## In2SiGeO7 (P21)
MACE-MPA-0+D3(BJ) (machine-learned potential) results
compression modulus: 126 GPa

## AgInGeO4 (I-4, tetragonal)
r2SCAN results
compression modulus: 63 GPa

## ordered Cd0.25Hg0.75Te0.75Se0.25 (Cm, monoclinic)
Stillinger-Weber (force field) results
compression modulus: 45 GPa

## Sc2In2N (R-3m)
PBEsol results
compression modulus: 92 GPa

## CrRe3Fe2Al2 (Fmmm)
HSE06 results
compression modulus: 275 GPa

## CaLa2Zn (P4/mmm, tetragonal)
PET-OMat-S (machine-learned potential) results
compression modulus: 26 GPa

## TiPtSi (P63mc)
PET-MAD-S 1.6 (machine-learned potential) results
compression modulus: 171 GPa

## La2PdSn (P4/mmm)
PBEsol results
compression modulus: 59 GPa

## LaAuS2 (Pnnm, orthorhombic)
PBEsol results
compression modulus: 53 GPa

## BaCoRhGe2 (I-4m2, tetragonal)
SevenNet-l3i5 (machine-learned potential) results
compression modulus: 58 GPa

## ordered BaSr0.5Ca0.5BiBr (R3m, rhombohedral)
PBEsol results
compression modulus: 28 GPa

## alpha-NiS (P63/mmc)
PBEsol results
compression modulus: 160 GPa
experiment: bulk modulus = 156 GPa (NiAs type, isothermal, powder XRD)